First-principles data

Formula; Symmetry; Case; Theory; Mean outward shift of the defect site's first shell of neighbours [Å]; Largest shift of a host atom [Å]
W4S7Te; P3m1; neutral W vacancy (site 3 of 4), 36-atom cell; PBE+D3(BJ); 0.001; 0.318
Y2ScInN4; R3m; neutral Y-on-In antisite, 32-atom cell; PBE; 0.015; 0.046